| compound | symmetry | case | method | mean binding energy of sodium atoms in the host's interstices [eV] | average Na intercalation voltage [V] | ΔV/V_0 on Na insertion [%] | theoretical E_g after Na filling [eV] |
|---|---|---|---|---|---|---|---|
| LiTaTeO₆ | R3, no. 146 | element: Na | HSE06 | 1.41 | 1.41 | 13.3 | 0.00 |